Calculated properties

1. CaCoSn (P4/nmm, no. 129): DFT-LDA average volume per atom 20.7 A^3/atom
2. TaCo$_2$Cu (Immm, no. 71): r2SCAN meta-GGA average volume per atom 12.1 A^3/atom